Simulation summary

Task: estimate the DFT (PBEsol) result for intermetallic Ru$_2$CoNi$_2$Al$_3$ [R3m] (+2% uniaxial strain along [1-100]).
Answer: magnetic moment 0.31 μB per atom

Task: estimate the rSCAN result for Pd$_5$CuP (palladium copper phosphide) [P4/mmm].
Answer: density of states within about 0.2 eV of the Fermi level 0.462 states/eV per atom